DFT results

Q: What does r2SCAN with spin–orbit coupling give for Rh₂CaO₄ (Pnma)?
A: The valence-band spin splitting Δ_v is 0.00 meV, the valence-band spin-splitting constant is 0.00 eV Å, the magnitude of the conduction-band spin splitting is 0.00 meV and the spin-splitting coefficient α_CB is 0.00 eV Å.

Task: estimate the r2SCAN+rVV10 result for C₇H₇LaN₂O₈ (P1̄).
Answer: average Bader volume of La 17.5 Å^3, average Bader volume of C 7.6 Å^3, average Bader volume of O 16.1 Å^3, average Bader volume of N 14.1 Å^3 and average Bader volume of H 3.7 Å^3

Task: estimate the r²SCAN result for AlMo₆W₅ (Immm).
Answer: absorption cross section per unit volume of a small sphere in water from 400 to 700 nm 9.8 μm²/μm³ and absorption cross section per unit volume of a small sphere in water from 700 to 1350 nm 3.8 μm²/μm³

Q: What does r²SCAN give for Au₃Cu₂Ti (P4/mmm)?
A: The magnetic moment on the titanium atom is 0.73 μB.